Computed values

LAK on r2SCAN geometries predicts that a Ga atom (bonded to 4 O; 3.67 Å from the defect) at an O vacancy holding one H (charge -1; as H on metal; the missing O was bonded to 4 In; nearest metals In at 2.0 Å, In at 2.1 Å, In at 2.2 Å, In at 2.8 Å and Ga at 3.3 Å) in amorphous In-Ga-O with In:Ga = 1:2 (remark: such values missed their lab check; a learned potential made the glass; metals trap two of the electrons, and in HSE06 such forms are almost never as stable as charge +1) has a C_Q(⁷¹Ga) of 21.1 MHz.